Calculated properties

r²SCAN+rVV10 run on wurtzite AlN doped with O (6.25% of anion sites), charge-compensated by cation vacancies (2.08% of cation sites), (0001)-oriented layer strained -2% along both in-plane axes, Al47N45O3 cell finished: mean Born effective charge of Al, ⊥ c = 2.52 e, mean Born effective charge of aluminum parallel to the c axis = 2.66 e, mean Born effective charge of N, ⊥ c = -2.50 e, mean Born effective charge of nitrogen parallel to the c axis = -2.61 e, mean Born effective charge of O, ⊥ c = -1.97 e, mean Born effective charge of oxygen parallel to the c axis = -2.52 e
r²SCAN+rVV10 run on B-Lu co-doped wurtzite AlN with 16.7% B and 16.7% Lu on the cation sites, no applied stress, one SQS realization with cell contents Al32B8Lu8N48 finished: mean Born effective charge of Al, ⊥ c = 2.62 e, mean Born effective charge of aluminum parallel to the c axis = 2.76 e, mean Born effective charge of B, ⊥ c = 2.33 e, mean Born effective charge of boron parallel to the c axis = 2.46 e, mean Born effective charge of Lu, ⊥ c = 3.02 e, mean Born effective charge of lutetium parallel to the c axis = 3.21 e
r²SCAN+rVV10 run on tetragonal (P42/nmc) HfO2 co-doped with 3.12 at.% Al and 3.12 at.% Ta (cation basis), no applied stress, one SQS realization with cell contents Hf30AlTaO64 (remark: the tetragonal cell is distorted, and is tetragonal only on average; the cell is held, and may deform if free) finished: mean Born charge of aluminum = 3.24 e, mean Born charge of hafnium = 5.22 e, mean Born charge of tantalum = 6.24 e, mean Born charge of oxygen = -2.59 e
r²SCAN+rVV10 run on La-substituted wurtzite Al0.75Sc0.25N (16.7% cation-site substitution), (0001) film, in-plane biaxial strain +1%, a single quasi-random Al28Sc12La8N48 configuration finished: mean Born effective charge of Al, ⊥ c = 2.67 e, mean Born effective charge of aluminum parallel to the c axis = 2.75 e, mean Born effective charge of La, ⊥ c = 3.87 e, mean Born effective charge of lanthanum parallel to the c axis = 3.86 e, mean Born effective charge of Sc, ⊥ c = 3.08 e, mean Born effective charge of scandium parallel to the c axis = 3.36 e
r²SCAN+rVV10 run on Ca-Si co-doped wurtzite AlN with 8.33% Ca and 8.33% Si on the cation sites, (0001) film, in-plane biaxial strain +2%, a single quasi-random Al40Ca4Si4N48 configuration finished: mean Born effective charge of Al, ⊥ c = 2.56 e, mean Born effective charge of aluminum parallel to the c axis = 2.71 e, mean Born effective charge of Ca, ⊥ c = 2.13 e, mean Born effective charge of calcium parallel to the c axis = 2.23 e, mean Born effective charge of Si, ⊥ c = 3.11 e, mean Born effective charge of silicon parallel to the c axis = 3.31 e
r²SCAN+rVV10 run on Mg-Ti co-doped wurtzite AlN with 16.7% Mg and 16.7% Ti on the cation sites, (0001) film, in-plane biaxial strain -1%, a single quasi-random Al32Mg8Ti8N48 configuration finished: mean Born effective charge of Al, ⊥ c = 2.64 e, mean Born effective charge of aluminum parallel to the c axis = 2.77 e, mean Born effective charge of Mg, ⊥ c = 1.87 e, mean Born effective charge of magnesium parallel to the c axis = 2.05 e, mean Born effective charge of Ti, ⊥ c = 3.44 e, mean Born effective charge of titanium parallel to the c axis = 3.67 e
r²SCAN+rVV10 run on Sc-substituted wurtzite AlN (8.33% cation-site substitution), (0001) film, in-plane biaxial strain -2%, a single quasi-random Al44Sc4N48 configuration finished: mean Born effective charge of Al, ⊥ c = 2.55 e, mean Born effective charge of aluminum parallel to the c axis = 2.69 e, mean Born effective charge of Sc, ⊥ c = 2.98 e, mean Born effective charge of scandium parallel to the c axis = 3.11 e, mean Born effective charge of N, ⊥ c = -2.58 e, mean Born effective charge of nitrogen parallel to the c axis = -2.72 e
r²SCAN+rVV10 run on Ca-Zr co-doped wurtzite AlN with 8.33% Ca and 8.33% Zr on the cation sites, no applied stress, one SQS realization with cell contents Al40Ca4Zr4N48 finished: mean Born effective charge of Al, ⊥ c = 2.58 e, mean Born effective charge of aluminum parallel to the c axis = 2.72 e, mean Born effective charge of Ca, ⊥ c = 2.16 e, mean Born effective charge of calcium parallel to the c axis = 2.34 e, mean Born effective charge of Zr, ⊥ c = 3.84 e, mean Born effective charge of zirconium parallel to the c axis = 4.22 e